First-principles data

Sb2SSeI2 (Pm), 2D slab, layer count 2 by TASK -> harmonic mean of the directional hole effective masses 1.155 m_e
TaW3S7Se (Pm), neutral S vacancy (site 6 of 7), 24-atom cell, from the pure elements by PET-MAD-S 1.6 (machine-learned potential) (remark: doubtful: it includes the strain energy of another functional's geometry) -> E_f 3.68 eV
Ti2Ge (I4/mcm), In_Ge center, substituted fraction x = 1/8 by r²SCAN -> energy of substitution 2.25 eV
WVS3Se (Imm2), As_S center (site 2 of 3), substituted fraction x = 1/12 by rVV10 -> near-Fermi-level density of states (DOS, window half-width ≈ 0.4 eV) 0.364 states/eV per atom, near-E_F spin polarization -1.12 %, net spin magnetisation per cell 3.036 μB, maximum local spin moment 0.680 μB
Pb4SSeTe2 (R-3m), P substituting for Se, 1 in 4 by HSE06 -> energy of substitution 2.11 eV
Mn2InTaO6 (R3), S_O center (site 1 of 2), substituted fraction x = 1/24 by LDA -> net spin magnetisation per cell 0.000 μB, maximum local spin moment 4.442 μB
Ru3Pt5 (P4/mmm), Ag substituting for Ru (site 2 of 2), 8.33% Ag by r²SCAN -> near-Fermi-level density of states (DOS, window half-width ≈ 0.4 eV) 1.260 states/eV per atom
LaNi4In6 (I-42m) by PBEsol -> wavenumber of the lowest-lying optical phonon at the Brillouin zone centre (negative if imaginary) 47.84 cm^-1
FeCo5Ga6 (C2/m), Cd_Ga center (next to 6 Co and 2 Fe), substituted fraction x = 1/12 by r²SCAN -> a-axis length 7.023 Å, unit cell dimension b 12.15 Å, lattice parameter c 4.054 Å, average distance from the dopant site to its 8 nearest neighbors 2.579 Å, change in cell volume per atom 2.271 %
Zr4CoPt(101) surface (P4/mcc), slab thickness = 6.2 Å by HSE03 -> calculated VBM–CBM gap 0.00 eV
BeCu2I4 (I-42m) by WC -> harmonic mean of the directional hole effective masses 0.690 m_e
Y4Co4Ga(010) surface (C2/m), slab thickness = 8.0 Å by r²SCAN -> E_vac − E_F 3.20 eV
Ca2Ir2GaSi (P4mm), neutral Si_Ga center, pure-element reservoirs, 24-atom supercell by HSE06 (remark: doubtful: it includes the strain energy of another functional's geometry) -> E_f -0.53 eV
Mg2LaAg (F-43m), Y_La center, substituted fraction x = 1/8 by r2SCAN+D3(BJ) -> energy of substitution 0.07 eV
SrSn4(110) surface (Cmcm), slab thickness = 18.3 Å by EV93 (remark: doubtful) -> near-Fermi-level density of states (DOS, window half-width ≈ 0.2 eV) 0.511 states/eV per atom
SrAu2SiSe4 (I222), (010) surface, 11.6 Å film by HISS -> electron affinity (EA) 3.58 eV